DFT results

rhombohedral cadmium zinc tin oxide CdZnSn₂O₆ (No. 146), uniaxial strain ε = -1% along [112̄0]; GGA-PBEsol; average volume per atom: 12.1 A^3/atom